Calculated properties

CaLa₂B₁₀O₁₉ (C2, #5)
functional: DFT (r2SCAN)
elastic constant (C44): 24.2 GPa
elastic constant (C55): 59.8 GPa
elastic constant (C66): 79.9 GPa
elastic constant (C15): 17.1 GPa
elastic constant (C25): 14.8 GPa
elastic constant (C35): 29.7 GPa

WO(PO4) (P212121)
functional: r2SCAN+U and HSE06
elastic constant (C11): 130 GPa
elastic constant (C12): 27.6 GPa
elastic constant (C13): 9.6 GPa
elastic constant (C22): 130 GPa
elastic constant (C23): 51.8 GPa
elastic constant (C33): 142 GPa

BaAlRuO₆ (P312, #149)
functional: r2SCAN and HSE06
elastic constant (C11): 207 GPa
elastic constant (C12): 107 GPa
elastic constant (C13): 46.9 GPa
elastic constant (C33): 99.9 GPa
elastic constant (C44): 29.8 GPa
elastic constant (C15): -18.6 GPa

Ba₂HfTiO₆ (P4mm, #99)
functional: DFT (r2SCAN)
elastic constant (C11): 320 GPa
elastic constant (C12): 94.4 GPa
elastic constant (C13): 87.0 GPa
elastic constant (C33): 230 GPa
elastic constant (C44): 103 GPa
elastic constant (C66): 102 GPa

Ba3B6O11F2 (P21)
functional: DFT (r2SCAN)
elastic constant (C44): 64.6 GPa
elastic constant (C55): 56.1 GPa
elastic constant (C66): 44.5 GPa
elastic constant (C15): 22.5 GPa
elastic constant (C25): 9.1 GPa
elastic constant (C35): 5.7 GPa

NbO₂F (Cc, #9)
functional: DFT (r2SCAN)
elastic constant (C44): 51.5 GPa
elastic constant (C55): 33.6 GPa
elastic constant (C66): 69.5 GPa
elastic constant (C15): 12.4 GPa
elastic constant (C25): -15.5 GPa
elastic constant (C35): -3.5 GPa

Cu₂In₂O₅ (Pna2₁, #33)
functional: r2SCAN and HSE06
elastic constant (C11): 250 GPa
elastic constant (C12): 85.9 GPa
elastic constant (C13): 116 GPa
elastic constant (C22): 208 GPa
elastic constant (C23): 98.4 GPa
elastic constant (C33): 268 GPa

LaGaSe2 (Cm)
functional: r2SCAN+rVV10 and r2SCAN
elastic constant (C46): 1.4 GPa

KBi(SO₄)Cl₂ (P2₁2₁2₁, #19)
functional: DFT (r2SCAN)
elastic constant (C11): 76.4 GPa
elastic constant (C12): 14.3 GPa
elastic constant (C13): 11.9 GPa
elastic constant (C22): 28.3 GPa
elastic constant (C23): 14.9 GPa
elastic constant (C33): 36.1 GPa

alpha-LiSiON
functional: DFT (r2SCAN)
elastic constant (C44): 75.8 GPa
elastic constant (C55): 115 GPa
elastic constant (C66): 73.2 GPa

Tl₃TaSe₄ (I4̄3m, #217)
functional: r2SCAN+rVV10 and r2SCAN
elastic constant (C11): 51.4 GPa
elastic constant (C12): 13.2 GPa
elastic constant (C44): 3.8 GPa

WMoO₆ (Amm2, #38)
functional: DFT (r2SCAN)
elastic constant (C11): 364 GPa
elastic constant (C12): 102 GPa
elastic constant (C13): 81.8 GPa
elastic constant (C22): 170 GPa
elastic constant (C23): 83.9 GPa
elastic constant (C33): 167 GPa